## BH3 on the bare iridium (111) surface, undissociated, 0.98 molecules/nm²
vdW-DF2 results
remark: at best metastable, as a reacted form is lower in r2SCAN+rVV10
shortest B(adsorbate)-Ir(surface) bond length: 2.21 Å